CaNa$_2$TeS$_4$ in Imma, orthorhombic was studied in r2SCAN, where its calculated bandgap energy equals 0.86 eV.
Within r2SCAN, ScNi5P in P4/mmm is found to have a calculated bandgap energy of 0.00 eV.
ZrMgAs$_2$ in R-3m, rhombohedral was studied in HSE06, where its calculated bandgap energy equals 0.00 eV.
CuTlRbBr$_4$ in P-1, triclinic was studied in HSE06, where its calculated bandgap energy equals 1.54 eV.
PtLi$_2$TeO$_6$ in Pnn2, orthorhombic was studied in HSE06, where its calculated bandgap energy equals 3.49 eV.
Within r2SCAN, V4W3Cr2 in C2/m is found to have a calculated bandgap energy of 0.00 eV.
TlIBr in I4/mmm, tetragonal was studied in r2SCAN+rVV10, where its calculated bandgap energy equals 1.83 eV.
Within r2SCAN+rVV10, C$_{16}$H$_{15}$BrN$_2$O$_2$ in Cc, monoclinic is found to have a calculated bandgap energy of 1.57 eV.
Zn$_2$GeF$_6$ in P-31m, trigonal was studied in HSE06, where its calculated bandgap energy equals 4.91 eV.
C$_{36}$H$_{36}$N$_2$Si$_2$ in P-1, triclinic was studied in HSE06, where its calculated bandgap energy equals 2.22 eV.
FeC$_6$N$_2$H$_4$Br$_2$ in Pmc2$_1$, orthorhombic was studied in r2SCAN+rVV10, where its calculated bandgap energy equals 0.99 eV.
Cu2UO2(AsO4)2 in C2/m was studied in r2SCAN, where its calculated bandgap energy equals 1.56 eV.